At the HSE06 hybrid DFT level, the (1 0 0) tetragonal Cu5Ni4 surface in I4/mmm (11.2 Å thick layer) (remark: doubtful: the cells may be in different spin or electronic states, so their differences needn't come from the stated change) shows an average DOS within approximately ±0.2 eV of the Fermi level of 0.239 states/eV per atom, a near-E_F spin polarization of -15.75 % and a highest spin magnetic moment among all atomic sites of 0.938 μB. At the HSE06 hybrid DFT level, the (1 0 0) tetragonal Sn2AgLa2 surface in P4/mbm (11.4 Å thick layer) shows a WF of 2.71 eV. According to GGA-PBEsol, tetragonal EuLi2GeS4 in I-42m has a net magnetization of 0.87 μ_B/atom. According to mBEEF, the (1 0 1) tetragonal AlCoTa4 surface in P4/mcc (7.8 Å thick layer) has an average DOS within approximately ±0.2 eV of the Fermi level of 0.989 states/eV per atom.